| crystal | space group | system | method | remark | result |
|---|---|---|---|---|---|
| Ir4Sn3Pb5 | P-43m | - | PBEsol | - | bulk elastic modulus 109 GPa |
| orthorhombic nickel monoaluminide | Pmmn | - | PBEsol | without LO-TO splitting | maximum zone-center phonon frequency (no LO-TO splitting) 362 cm^-1 |
| Cd2AgZn | P4mm | - | PET-MAD-S 1.6 (machine-learned potential) | doubtful: it relaxed to a cell whose proportions differ from the given one's by over 8% | frequency of the lowest Γ-point optical mode (negative values denote imaginary frequencies) 52.73 cm^-1 |
| monoclinic AlAsGa2Te3 | Cm | - | SG4 | - | E_f -0.26 eV per atom |
| tetragonal B2TiW2 | P4/mbm | - | r²SCAN | - | phonon resistivity ρph perpendicular to c at T = 300 K 16.19 μΩ·cm; phonon resistivity ρph parallel to c at T = 300 K 11.45 μΩ·cm; total EPC strength λ 0.178; electronic mean free path at T = 300 K 16.12 nm |
| monoclinic AlIr | Pm | - | LDA | - | cell volume per atom 14.0 Å^3/atom |
| tetragonal ordered ZnS0.5Se0.5 | P-4m2 | biaxially strained by +1.6% in the (001) plane | PBEsol | - | static dielectric constant κ 9.9 |
| tetragonal GaIn5Rh4Ru2 | I4mm | - | PET-MAD-S 1.6 (machine-learned potential) | - | frequency of the lowest Γ-point optical mode (negative values denote imaginary frequencies) 67.48 cm^-1 |
| monoclinic LiNbO8Ta2 | Cm | - | optB86b-vdW | doubtful: it includes the strain energy of another functional's geometry | LiNb3O8–LiTa3O8 mixing energy (Cm endmembers as reference) 9.442 meV atom⁻¹ |
| tetragonal CaCs2F2H2 | I4/mmm | - | PET-MAD-S 1.6+D3(BJ) (machine-learned potential) | - | cell volume per atom 22.2 Å^3/atom |
| ScCoNi2B2 | Cccm | - | r²SCAN | - | cell volume per atom 10.2 Å^3/atom |
| monoclinic CTi2Zr | C2/m | - | rev-vdW-DF2 | - | cell volume per atom 15.4 Å^3/atom |